Simulation summary

r²SCAN+U run on Mn2V7O11 in P-1 finished: volume = 10 Å³/atom
r2SCAN run on K2P2Ti in P-4m2, tetragonal finished: mass density = 2.39 g/cm^3, formation energy ΔEcp relative to the most competing phases = 277 meV per atom, cohesive energy of the solid = 3.19 eV/atom
r2SCAN run on ErPd2Pb in Fm-3m (remark: 4f moments left out) finished: net spin moment = 0.0 μB per atom
HSE06 run on CuLaO4Sr in I4mm, tetragonal finished: calculated Eg = 2.0 eV
PBE run on Mo5P4 in I4/m, tetragonal finished: volume = 16 Å³/atom
PBE run on Cu2WO4 in Fd-3m finished: ΔEf = -1.3 eV/atom
r²SCAN+rVV10 run on NiCoO2F in P-1 finished: net spin moment = 0.0 μB per atom
r2SCAN run on Ca5GeIr2 in I4/mcm, tetragonal finished: mass density = 5.30 g/cm^3, formation energy ΔEcp relative to the most competing phases = 31 meV per atom, cohesive energy of the solid = 4.05 eV/atom, total density of states (TDOS) at EF = 0.30 per eV per atom
PBEsol run on Al2CePt5 in I4/mmm, tetragonal finished: non-f band gap (PBEsol, valence from the Hubbard-I limit) = 0.0 eV
r2SCAN run on Li2Ba2Cd15 in R-3m finished: mass density = 7.17 g/cm^3, formation energy ΔEcp relative to the most competing phases = 11 meV per atom, cohesive energy of the solid = 1.46 eV/atom, total density of states (TDOS) at EF = 0.37 per eV per atom
HSE06 run on RbLiSiN2 in Cccm finished: calculated Eg = 4.2 eV
HSE06 with spin-orbit coupling run on Cu2SiTe4Zn in I-42m, tetragonal finished: HSE06 band-gap energy (SOC included) = 0.98 eV, ΔSO (HSE06+SOC) = 0.728 eV, VB-edge spin splitting Δv from HSE06 = 0.000 meV, Rashba parameter at the valence band maximum (HSE06) = 0.15 eV Å, HSE06 spin splitting at the conduction band minimum = 17 meV, HSE06 conduction-band-edge Rashba constant = 0.45 eV Å; vs measured: band gap = 1.47 eV (stannite, 300 K, direct)
HSE06 run on B2GeO6Sr in R-3, rhombohedral finished: calculated Eg = 6.5 eV
r2SCAN run on BiBr6Cs2Cu in Fm-3m, cubic finished: mass density = 5.00 g/cm^3, formation energy ΔEcp relative to the most competing phases = 19 meV per atom, cohesive energy of the solid = 2.82 eV/atom
PBE run on TaS2 (tantalum disulphide) in P-3m1, trigonal finished: mass density = 6.11 g/cm^3, formation energy ΔEcp relative to the most competing phases = 21 meV per atom, cohesive energy of the solid = 5.79 eV/atom, total density of states (TDOS) at EF = 0.50 per eV per atom; vs measured: density = 7.1 g/cm³ (1s, pycnometry); TaS2 (phase not stated): cohesive energy = 5.87 eV per atom
r2SCAN run on CrLaOTe2 in Pnma, orthorhombic finished: maximum local moment m_max = 2.63 Bohr magnetons, magnetization = 0.00 T, E(lowest non-FM order) − E(FM) = -7 meV per magnetic atom
HSE06 run on KMo3Se3 in P6_3/m, hexagonal finished: volume = 24 Å³/atom
r2SCAN run on LiCrTcO4 in Imm2 finished: net spin moment = 0.0 μB per atom
r²SCAN+U+rVV10 run on Cl11Mo3O3 in P1, triclinic finished: mass density = 2.88 g/cm^3, formation energy ΔEcp relative to the most competing phases = 50 meV per atom
r²SCAN+rVV10 run on RbCuO2 in Pmmm finished: ΔEf = -1.1 eV/atom
r²SCAN+rVV10 run on CuRbTe3Th in Cmcm, orthorhombic finished: ΔEf = -1.2 eV/atom
r2SCAN run on Sr2ThO4 in Pbam finished: ΔEf = -3.5 eV/atom
PBE run on CoSc2 in I4/mcm, tetragonal finished: net spin moment = 0.0 μB per atom
r2SCAN run on GaTh2 in I4/mcm, tetragonal finished: G = 33 GPa, elastic modulus (E) = 85 GPa
r²SCAN+U run on columbite nickel(II) niobate finished: mass density = 5.61 g/cm^3, formation energy ΔEcp relative to the most competing phases = -41 meV per atom
r²SCAN+rVV10 run on F5Nb2O7V2 in P1, triclinic finished: net spin moment = 0.0 μB per atom
DD-r²SCANH run on Mg2NiH4 (dimagnesium nickel tetrahydride) in C2/c, monoclinic finished: calculated Eg = 2.8 eV; vs measured: band gap = 1.68 eV (low-temperature monoclinic, powder, resistivity and reflection)
r2SCAN run on B2ReY in Pnma, orthorhombic finished: net spin moment = 0.0 μB per atom
r²SCAN+D4 run on SOCl3 in P1 finished: calculated Eg = 2.8 eV
r2SCAN run on BaPo2Ra in R-3m, rhombohedral finished: volume = 49 Å³/atom
r2SCAN run on MnO6Sr2Ta in I4/m, tetragonal finished: calculated Eg = 0.6 eV
r2SCAN run on N2SnSr in R-3m, rhombohedral finished: calculated Eg = 1.5 eV